Calculated properties

When one H2 molecule in organosilicate glass (SiCOH) with CH2 as a quarter of its bridges (modelled as Si32C16O48H32) (at one cell's lowest site, centred 2.91 Å from the nearest atom of the undisturbed glass, closest contact H to H 2.79 Å, at rest) is calculated with r²SCAN+rVV10 (remark: the glass is a bond-switching model), the highest harmonic eigenfrequency of the guest with the glass immobilised is 4330 cm-1, the 2nd largest harmonic wavenumber of the guest species with the host immobilized is 270 cm-1, the ω$_{harm}$ of the guest (3rd highest mode, fixed host) is 180 cm-1 and the 4th highest harmonic frequency of the guest (host atoms fixed) is 140 cm-1.
We ran r²SCAN+rVV10 on Zr-substituted anatase TiO$_2$ (1 Zr on Ti sites per 8 formula units) ((001) epitaxial film at a biaxial misfit strain of +2%, P2 phase) (remark: not checked against measurements) and found that its energy cost of straining the stress-free cell is 24.6 meV per formula unit and its average biaxial stress (+ tensile, − compressive) is 5.3 GPa.
We ran RPBE on a 3-atom Al cluster on θ-TaN(0001), with a full layer of NH in the places of the next N (lowest form found, unreacted with the surface) (remark: the same calculation in r2SCAN+rVV10 missed its lab check; an idealized termination) and found that its average adatom–adatom binding energy per atom of the cluster, isolated-adatom reference (positive = attractive) is -0.36 eV, its detachment energy of one atom to an isolated adatom is -0.41 eV, its formation energy per metal atom (reference: bulk metal) is 0.55 eV and its binding energy per atom relative to free atoms (positive = bound) is 2.60 eV.
When the gas-phase dissociative electron attachment e⁻ + ZnCl(acac) → ZnCl⁻ + acac (acac: acetylacetonato) is calculated with PBE0-D3(BJ)//ωB97X-D3(BJ) (remark: not checked against measurements), the thermodynamic energy threshold E$_{thr}$ at 0 K is 1.97 eV.